Calculated properties

GGA-PBEsol gives CsNaPtH2 [R3m] a mean high-frequency relative permittivity of 3.779 and a long-wavelength refractive index n_∞ averaged over polarisation directions of 1.944.
HSE gives BaLaZn4 [P6/mmm] a density of electronic states g(E) within roughly 0.2 eV on either side of the Fermi level of 0.777 states/eV per atom.
PET-OMAD-S (machine-learned potential) predicts that Al4NP2Bi [Pmm2] has a bulk modulus B of 82 GPa.
r²SCAN predicts that Ba3GeO [Imma] (remark: without LO-TO splitting) has a maximum zone-center phonon frequency (no LO-TO splitting) of 305 cm^-1.
r²SCAN gives Pb3SnSTe3 [R3m] a calculated bandgap of 0.61 eV.
GGA-PBEsol gives SnCSi [P3m1] a density of electronic states g(E) within roughly 0.2 eV on either side of the Fermi level of 0.379 states/eV per atom.
GGA-PBEsol predicts that Hf2CdC [R3m] has a calculated bandgap of 0.00 eV.
r²SCAN predicts that K3In2Cl5 [I4/mmm] has a m_e* of 0.40 mₑ.
MACE-MPA-0+D3(BJ) (machine-learned potential) predicts that ordered Mg0.25Cd0.75O [P-43m] (+1.5% uniaxial strain along [110]) has a strain energy per atom of 0.631 meV per atom and a tension-positive uniaxial stress of 0.872 GPa.
mBEEF gives Y2InGaN4 [Amm2] a formation enthalpy of -0.89 eV per atom.
r²SCAN predicts that BaAg2Sn [R-3m] has a calculated bandgap of 0.00 eV.
r²SCAN predicts that ordered Mg0.25Zn0.75S0.75Se0.25 [R3m] has a wavenumber of the lowest-lying optical phonon at the Brillouin zone centre (negative if imaginary) of 46.81 cm^-1, a mean high-frequency relative permittivity of 5.181, a long-wavelength refractive index n_∞ averaged over polarisation directions of 2.276 and a signed birefringence (n_ε − n_ω) of -0.030.
DFT-LDA gives ordered Ba0.5Ca0.5Te [R-3m] (remark: doubtful: it includes the strain energy of another functional's geometry) a formation enthalpy of -1.69 eV per atom.
WC predicts that NbGa [Cmmm] has a formation enthalpy of -0.27 eV per atom.
GGA-PBEsol gives PbRhCl6 [R-3m] (on the lattice of BaRhCl6) an average distance from each atom to its closest neighbor of 2.412 angstrom and a ⟨d_NN⟩ (Pb site, 12-fold coordination) of 3.310 angstrom.
r²SCAN+D3(BJ)-ATM gives Rb2MgI3Cl [Immm] (remark: doubtful: the cell and its end members may not have kept one structure) an E_mix (ref. Rb2MgI4 and Rb2MgCl4, both I4/mmm) of -17.37 meV per atom.
PET-OMat-S (machine-learned potential) predicts that Ta2Co [I4/mcm] (remark: without LO-TO splitting) has a maximum zone-center phonon frequency (no LO-TO splitting) of 301 cm^-1.
r²SCAN gives Ta4Rh4Ga2BiSb [I-4] a formation enthalpy of -0.46 eV per atom.
r²SCAN+D3(BJ) predicts that Nb3SeTe8 [C2/m] has a density of 6.867 g/cm³, an average distance from each atom to its closest neighbor of 2.766 angstrom, a cell parameter a of 12.98 angstrom, a lattice parameter b of 7.853 angstrom, a c-axis length of 6.543 angstrom and a β (conventional cell) of 91.44 deg.
RS-DDH gives GeAsSe [Pnna] a calculated bandgap of 2.15 eV.
TASK predicts that ScIn3S6 [R3] has a hole effective mass (harmonic mean over directions) of 1.001 mₑ.
HSE predicts that Mg2Pt6C [Fm-3m] has a mean atomic volume of 14.5 Å³ per atom.
ωB97X predicts that AgBS2 [C2/c] has a calculated bandgap of 7.32 eV.
GGA-PBEsol gives BaHfAs2O8 [C2/m] (at 4 GPa) a wavenumber of the lowest-lying optical phonon at the Brillouin zone centre (negative if imaginary) of 10.34 cm^-1, a mean high-frequency relative permittivity of 3.450 and a long-wavelength refractive index n_∞ averaged over polarisation directions of 1.857.